DFT results

DFT (PBE) predicts that orthorhombic CoCuSi₂(100) surface (Pmn2₁) (10.2 Å film) has a density of states within about 0.2 eV of the Fermi level of 0.453 states/eV per atom.
DFT (PBE) predicts that the (010) surface of NbMo (Cmmm) (18.2 Å film) has a density of states within about 0.2 eV of the Fermi level of 0.746 states/eV per atom.
DFT-LDA gives the (010) surface of TiPdSi2 (P21/m) (7.1 Å film) a density of states within about 0.2 eV of the Fermi level of 0.642 states/eV per atom.
DFT (PBE) gives a (101̄0) thin film of PdAuSn₂ (about 15 Å thick) a density of states within about 0.2 eV of the Fermi level of 0.453 states/eV per atom.